G₀W₀@r2SCAN + r2SCAN relaxation energies run on alpha-CaF2, cadmium-on-calcium substitution (remark: the host's gap may be too narrow; not converged with the cell's size; not checked against measurements) finished: (0/2−) thermodynamic transition level above the valence band edge = 9.33 eV
r2SCAN meta-GGA run on amorphous InGaO_x (In/Ga = 2/1), O atom (bonded to 1 In and 2 Ga; 2.84 Å from the defect) at interstitial H (charge -1; as H on metal; nearest metals In at 1.8 Å, In at 2.0 Å, In at 3.0 Å, In at 3.4 Å and Ga at 3.5 Å) (remark: such values missed their lab check; a learned potential made the glass; usually not the lowest form at this charge; includes a lasting rearrangement of the glass) finished: ¹⁷O quadrupolar coupling constant C_Q = 4.91 MHz, asymmetry parameter of the nuclear quadrupole interaction = 0.54
r2SCAN meta-GGA run on 4H-SiC, carbon-titanium pair (C_{i}–Ti_{Si}), 4H polytype, charge -1, Cs symmetry, local vibrational mode: the highest of 3, an asymmetric C-C-Si stretch finished: KE(defect C)/KE(mode) = 0.62, fraction of the mode's kinetic energy on one C atom 1.38 Å from the defect C atom = 0.34, kinetic energy fraction of the mode localized on a Si neighbor at 1.71 Å from the defect C = 0.03, angle between the c axis and the displacement of the defect C atom = 79 degrees
r2SCAN ΔSCF run on W(001)/o-Hf0.5Zr0.5O2/W(001) heterostructure with excess O at an areal density of 6.0 nm⁻², added F atom (bonded to 2 Zr at 2.09 to 2.10 Å with an angle of 142°; 2.5 Å into the orthorhombic Hf0.5Zr0.5O2 from the electrode's outer plane that the polarization points towards) at interstitial F (2.5 Å into the orthorhombic Hf0.5Zr0.5O2 from the electrode's outer plane that the polarization points towards) in a stack (remark: atoms' shifts narrowly missed their lab check; one small model of the interface; the stack has a lower, rebuilt form; includes a wider rearrangement of the stack; the oxide's binding energies are probably too high) finished: Fermi-level-referenced F 1s binding energy (calibrated with one measured line) = 685.30 eV
PBEsol on HSE06 geometries run on α-Al2O3 (R-3c), silicon-magnesium pair (Si_{Al}–Mg_{Al}), charge -1, spin 1/2, about C1 symmetry, nucleus: O with 3 Al at 1.79 to 1.92 Å, 2.32 Å from the atom with the most spin (remark: this charge is never the stable one) finished: ¹⁷O isotropic hyperfine coupling constant = -87.7 MHz, A_dip(¹⁷O) (A∥ = A_iso + 2A_dip) = -10.2 MHz, ¹⁷O quadrupole coupling constant = 2.08 MHz, spin density integrated over the atom's Voronoi cell = 0.079 electrons
harmonic transition-state theory on RPBE//rev-vdW-DF2 run on the reaction CH3CHCH2N(CH3)CH3* → CH3N(CH3)CH2CHCH2* + H* on Al-terminated Ni2Al3(10-11) (remark: the barrier may be too low, as DFT didn't follow the whole path) finished: log10(k1/s⁻¹), forward step, T = 200 °C = -2.8, log10(k1/s⁻¹), forward step, T = 300 °C = 0.0, log10(k1/s⁻¹), forward step, T = 400 °C = 1.9, log10 of the reverse reaction rate per site in s⁻¹ at unit coverages and 300 °C = -1.3
PBEsol ΔSCF on r2SCAN+rVV10 geometries run on Ru(0001), with a quarter layer of O in hcp hollows (2×2), Ge atom (bonded to 4 Cl) of intact adsorbed GeCl4, coverage 0.99 per nm² (remark: not checked against measurements; a 3p hole stands in for the 3d one; at best metastable, as a reacted form is lower) finished: Ge 3d5/2 BE shift from Ge with 4 bonded Cl neighbors in GeCl4 vapor (WF of the adsorbate-free surface added) = -2.72 eV
r2SCAN meta-GGA run on amorphous In-Zn oxide (In:Zn = 1:3), Zn atom (bonded to 4 O; 3.70 Å from the defect) at interstitial H (charge +1; as a hydroxyl; nearest metals Zn at 2.3 Å, In at 2.5 Å, In at 2.5 Å, In at 2.7 Å and In at 2.8 Å) (remark: not checked against measurements; a learned potential made the glass; without the cell's charged background, about 0.2 eV higher per unit of positive charge; with the core hole its sign may differ) finished: initial-state contribution to the Zn 1s binding energy shift from the average over Zn atoms in the defect-free film = 0.66 eV, change in the atom's initial-state Zn 1s binding energy on introducing the defect = -0.08 eV
RPBE on r2SCAN geometries run on Ti2N (P42/mnm), Nb migration by the vacancy mechanism, on Ti's site, paired with a vacancy of Ti (remark: not checked against measurements; activation energies built on it missed their lab check) finished: migration barrier in all three dimensions = 2.73 eV, highest transition-state energy among the impurity hops, referenced to the ground-state impurity–vacancy complex = 2.73 eV
HSE06 hybrid DFT run on monoclinic HfO2 (P21/c), hydrogen-sulfur pair (H_{i}–S_{O}), charge 0, spin 1/2, on the O site with 3 Hf at a mean 2.08 Å, about C1 symmetry, nucleus: Hf with 1 H at 1.98 Å, 6 O at 2.05 to 2.39 Å and 1 S at 2.39 Å, 1.98 Å from the atom with the most spin (remark: this charge is never the stable one) finished: spin density integrated over the atom's Voronoi cell = 0.106 electrons, atomic p spin population ρp (PAW sphere) = 0.004 electrons, Nd↑ − Nd↓ in the atom's PAW sphere = 0.115 electrons
r2SCAN meta-GGA run on Zn segregant at the Ta-terminated Mo(110)/WC-type TaN(0001) coincidence interface, one solute atom per 1.05 nm², matched at 15:14 surface cells, rotated by 0.4°, TaN strained by 1.4% and -0.7% (remark: this method missed its lab check; an idealized interface, with no sites tried inside the TaN; the host has moments that may be an artifact) finished: Rice-Wang strengthening energy per solute atom (positive = strengthening, negative = embrittling), solute remaining on the Mo surface = -0.74 eV, ΔW_sep (solute on the Mo fracture surface) = -0.11 J m-2
r2SCAN meta-GGA run on zinc-blende Si0.5Ge0.5 (F-43m), oxygen-antimony pair (O_{i}–Sb_{Si}), an ordered alloy, charge -1, Cs symmetry, local vibrational mode: the 6th highest of 8, mostly of atoms other than the defect's O finished: harmonic vibrational wavenumber = 423 cm^-1